Simulation summary

Task: estimate the r2SCAN with spin–orbit coupling result for TlCaHfF7 (space group No. 63).
Answer: valence-band spin splitting 0.00 meV, k-linear spin-splitting coefficient of the valence band 0.00 eV Å, conduction-band spin splitting 0.00 meV and spin-splitting coefficient α_CB 0.00 eV Å